K3NbO8 (I-42m) by HSE06@PBE => calculated smallest direct gap 5.237 eV
RuCuAl4 (Cmmm), ε_biax = -1% in the (100) plane by optB88-vdW => volume 14.2 Å³/atom
Al8Te3Se3S2 (Pm) by r2SCAN+D3(BJ) => mean electron effective mass 0.57 m_e
GeSi3 (P-4m2), -4.5% biaxial strain in the (001) plane by DFT-PBE => lowest optical phonon at the zone centre (negative if imaginary) 112.4 cm⁻¹